1. reaction HfCp2N* + H* → HfCpN* + CpH* on Hf/N-terminated HfN(100): rev-vdW-DF2 (remark: the saddle is only one stage's, and another may be higher; the barrier may be far too high, as the path may not begin at the reactant's lowest pose; DFT didn't follow the whole path) Hf-C bond length in the transition state (breaking bond) 3.13 Å, C–H distance in the transition state, forming bond 1.11 Å, ν_imag of the transition state (magnitude, slab frozen) 115 cm-1, net atomic Bader charges summed over the adsorbate in the transition state -1.02 e, ΔZPE‡ (forward) 0.15 eV